First-principles data

Formula	Case	Theory	Remark	Base-10 logarithm of the per-site net rate in s⁻¹ at 150 °C, assuming no competing reactions	Base-10 logarithm of the per-site net rate in s⁻¹ at 250 °C, assuming no competing reactions	Base-10 logarithm of the per-site net rate in s⁻¹ at 350 °C, assuming no competing reactions	Base-10 logarithm of the per-site net rate in s⁻¹ at 450 °C, assuming no competing reactions
amorphous SiO2 with a methylated surface, used as a model of SiOCH, having 2.8 Si-CH3 and 1.4 OH per square nanometer	reaction OH* + BuPO3H2 → O2P(OH)Bu* + H2O (BuPO3H2 = butylphosphonic acid), 1.45 nm² supercell, gas pressure 10 Pa	transition-state theory on rev-vdW-DF2//r2SCAN+rVV10	this method missed its lab check on sticking probabilities; one patch of a glass that a learned potential made; the slab may have a lower form	0.1	-0.6	-1.1	-1.4